* the reaction Ir(MeCp)(cod)* → Ir(cod)* + (MeCp)* on Ir(211) precovered with 1.1 (MeCp) per nm², 1.82 nm² cell, cod: 1,5-cyclooctadiene: rev-vdW-DF2 (remark: this method missed its lab check on clean surfaces' barriers; it binds differently on the clean surface) transition-state energy relative to that on the clean surface, both referenced to the gas phase 0.53 eV